Hf3TiS6Se2 (space group Cm) / HSE06+D3 / mean spacing of the layers: 6.091 Å
HfS2Br2 (space group C2/m) / HSE06+D3 / mean spacing of the layers: 6.666 Å
PdTaF6 (space group C2/m) / r2SCAN+D3(BJ) / mean spacing of the layers: 3.715 Å
Hf2ZrS2Se4 (space group C2/m) / HSE06+D3 / mean spacing of the layers: 6.260 Å
WSnS4 (space group Cm) / r2SCAN+rVV10 / mean spacing of the layers: 5.969 Å
RhPoBr (space group C2/m) / HSE06+D3 / mean spacing of the layers: 5.904 Å
HfTaSe2Te2 (space group C2/m) / r2SCAN+D3(BJ) / mean spacing of the layers: 6.554 Å
W4SnS10 (space group Cm) / r2SCAN+D3(BJ) / mean spacing of the layers: 6.122 Å
Zr4S5SeTe2 (space group Pm) / r2SCAN+D3(BJ) / mean spacing of the layers: 6.304 Å
Ga2Se5 (space group C2/m) / HSE06+D3 / mean spacing of the layers: 6.373 Å
CuTeSeCl (space group P21/c) / HSE06+D3 / mean spacing of the layers: 5.281 Å
AuNbS3 (space group P21/m) / r2SCAN+D3(BJ) / mean spacing of the layers: 8.601 Å
Sn4PtS10 (space group C2/m) / r2SCAN+D3(BJ) / mean spacing of the layers: 5.837 Å
Zr2TiPdTe8 (space group Pm) / r2SCAN+rVV10 / mean spacing of the layers: 6.613 Å
SnSSe (space group P2/m) / HSE06+D3 / mean spacing of the layers: 6.282 Å
In4Se3S (space group P2/m) / HSE06+D3 / mean spacing of the layers: 8.560 Å